DFT results

r2SCAN predicts that ScMg$_8$Pt$_6$ intermetallic (R-3) has a mean Bader charge (Sc) of 1.63 e, a mean Bader charge (Mg) of 1.56 e and a mean Bader charge (Pt) of -2.35 e.
r2SCAN gives LaRh$_2$SnP (lanthanum rhodium tin phosphide) (P4/nmm) a shear modulus of 50.0 GPa, a Young's modulus of 134 GPa, a Poisson ratio of 0.34, a density of 8.67 g/cm³, a hydrostatic bulk modulus of 142 GPa and a universal anisotropy index of 0.97.
r²SCAN+rVV10 predicts that NaTi3Bi5 (P6/mmm) has a quadrupole coupling size (Ti) of 36.0 MHz and a highest NQR line (Ti) of 7.53 MHz.
r2SCAN predicts that Sr$_5$InGa$_4$ intermetallic (P4/mmm) has a volume of 30.3 Å³ per atom.
r²SCAN+rVV10 gives OsN$_5$H$_{12}$OCl$_3$ (I4mm) a nearest neighbours (N–H) of 1.02 Å, a nearest neighbours (O–N) of 1.16 Å, a nearest neighbours (Os–N) of 1.73 Å, a nearest neighbours (H–Cl) of 2.34 Å and a nearest neighbours (Os–Cl) of 2.34 Å.
r2SCAN gives barium orthoborate (R-3c) an electrons per atom (filled shells, Ba 5p) of 5.9, a band centre from the valence band top (filled shells, Ba 5p) of -10.40 eV, an electrons per atom (filled shells, B 2p) of 1.0, a band centre from the valence band top (filled shells, B 2p) of -3.43 eV, an electrons per atom (filled shells, O 2p) of 5.2 and a band centre from the valence band top (filled shells, O 2p) of -1.85 eV.
r²SCAN+rVV10 shifted to the HSE06 gap gives PtCs$_2$TeSe (Imm2) a refractive index at long wavelengths of 2.45, an electronic permittivity of 6.02, a refractive index at 589 nm of 2.72, a birefringence at long wavelengths of 0.631, a birefringence at 589 nm of 0.943 and an onset of direct absorption at 1 per μm of 2.53 eV.
r²SCAN+rVV10 predicts that K$_2$PmYS$_4$ (potassium promethium yttrium sulfide) (P2/m) has a nearest neighbours (Y–S) of 2.77 Å, a nearest neighbours (Pm–S) of 2.82 Å and a nearest neighbours (K–S) of 3.16 Å.